First-principles data

When the etch step (*Si)2(*SiH)SiH + MeOH(g) → (*Si)2(*SiH)Si(OCH3) + H2(g) (MeOH replacing H) on Si(100)-(2×1) slab fully H-capped at the dimers, one H per dimer atom (1.18 nm² surface cell) is calculated with r2SCAN+rVV10 (remark: not checked against measurements), the E<sub>ads</sub> of the reactant prior to reaction (more negative = stronger binding) is -0.29 eV, the net reaction energy including product desorption, relative to the separated reactants is -0.76 eV, the energy change from the separated reactants to the products as adsorbed, desorption not included is -0.81 eV and the product desorption energy is 0.05 eV.

When the gas-phase dissociative ionization e⁻ + TaF5(NCMe) → TaF5 + MeCN⁺ + 2 e⁻ (NCMe: acetonitrile) is calculated with r2SCAN-D4//ωB97X-D3(BJ) (remark: not checked against measurements), the reaction threshold energy from thermochemistry at 0 K is 12.64 eV.

When a (111) slab of NbC (niobium carbide) (Fm-3m, #225) (step-cut slab, t = 15.5 Å, 2D cell parameters 6.34 Å, 6.34 Å and 60°, C atom nearest the vacuum on one side) is calculated with r²SCAN, the Bader charge is -1.44 e and the minimum C-Nb distance is 2.074 angstrom.

When the reaction Ga* + F* + CH3COOH(g) → Ga(CH3COO)* + HF(g) at a top Ga atom (originally bonded to 3 F and 2 O) on fluorinated β-Ga<sub>2</sub>O<sub>3</sub>(010) with 11.6×10¹⁴ F/cm² (1.37 nm² surface cell) is calculated with rev-vdW-DF2//r2SCAN+rVV10 (remark: not checked against measurements; the surface is metastable, as it has a lower form), the ligand-uptake reaction energy is -1.00 eV.